Computed values

NiZnInSb [P3m1]; PBE; density of states within about 0.2 eV of the Fermi energy 0.395 states/eV per atom; mean Fermi velocity ⟨v<sub>F</sub>⟩ 7.698 10⁵ m/s